Calculated properties

crystal	method	remark	thermochemical threshold at 0 K [eV]
the gas-phase dissociative ionization e⁻ + SiFCl → SiF + Cl⁺ + 2 e⁻	B2GP-PLYP-D3(BJ)//ωB97X-D3(BJ)	not checked against measurements	17.46